First-principles data

optB86b-vdW gives 1T-PdS2 a net magnetic moment of 0.0 μB/atom.

HSE06 with spin-orbit coupling where it matters, over all directions predicts that 2H-WSe2 has a mean electron effective mass of 0.50 m_e.

r2SCAN+U predicts that normal spinel Mg2TiO4 (space group Fd-3m) (temperature: 300) has a lattice thermal conductivity along c at 300 K by the Boltzmann equation in r2SCAN+U of 28.48 W/(m K).

r2SCAN meta-GGA predicts that Zr2N (space group P42/mnm) has a shear modulus of 77 GPa and a Young's modulus of 202 GPa.

r2SCAN+rVV10 predicts that SbTe2 (space group P-3m1) has a density of 6.56 g/cm³, an energy above competing phases of 64 meV/atom, a cohesive energy of 2.64 eV/atom and a states at Fermi level of 0.68 per eV per atom.

Boltzmann equation in the hybrid HSE06 gives Al2MoO6 (space group P42/mnm) (temperature: 600) a mean lattice thermal conductivity at 600 K by the Boltzmann equation in HSE06 of 4.86 W/(m K), a lattice thermal conductivity in its worst direction at 600 K by the Boltzmann equation in HSE06 of 4.47 W/(m K), a ratio of the best direction's lattice thermal conductivity to the worst's at 600 K by the Boltzmann equation in HSE06 of 1.13, a mean width of the phonons, as a share of their frequency, at 600 K by the Boltzmann equation in HSE06 of 6.14 % and a share of the lattice thermal conductivity that is tunnelling between modes at 600 K by the Boltzmann equation in HSE06 of 25.50 %.

r2SCANh gives HgP2 (space group P63/mmc) a computed band gap of 0.7 eV.

r2SCAN+rVV10 gives CdSe (10-10) (space group P3221) (remark: perhaps lowered by a distortion) a surface energy of 0.5 J/m2.

r2SCAN+rVV10 gives BrF5 (111) (space group Cmc21) a surface energy of 0.1 J/m2.

r2SCAN meta-GGA predicts that inverse perovskite Nd3PbN (210) has a work function of 2.9 eV.

r2SCAN meta-GGA predicts that ordered Mg0.5Hg0.5S (space group P-4m2) has a lattice thermal conductivity in its best direction at 300 K by the Boltzmann equation in r2SCAN of 3.03 W/(m K).

r2SCANh predicts that Zn2SiO4 (space group Pbca) has a static dielectric constant of 8. Measurements on Zn2SiO4 (willemite, R-3) find a static permittivity of 6.6 (ceramic, microwave frequency).

r2SCAN, with independent particles predicts that Si-III has a film's extinction coefficient k at 193 nm of 2.83, a film's refractive index n at 193 nm of 0.85 and a thickness for an optical density of 3 at 193 nm of 39 nm.

Boltzmann equation in the hybrid HSE06 gives NaTbO2 (space group I41/amd) (temperature: 300) a mean lattice thermal conductivity at 300 K by the Boltzmann equation in HSE06 of 6.58 W/(m K), a lattice thermal conductivity in its worst direction at 300 K by the Boltzmann equation in HSE06 of 6.10 W/(m K), a ratio of the best direction's lattice thermal conductivity to the worst's at 300 K by the Boltzmann equation in HSE06 of 1.12, a mean width of the phonons, as a share of their frequency, at 300 K by the Boltzmann equation in HSE06 of 2.93 % and a share of the lattice thermal conductivity that is tunnelling between modes at 300 K by the Boltzmann equation in HSE06 of 5.35 %.

r2SCAN+rVV10 predicts that ordered Cd0.6Zn0.4Te0.2Se0.8 (space group Imm2) has a shear modulus of 19 GPa and a Young's modulus of 51 GPa.

r2SCAN meta-GGA gives Zn2PbSiAs4 (space group I-4) a lattice thermal conductivity in its best direction at 300 K by the Boltzmann equation in r2SCAN of 9.27 W/(m K).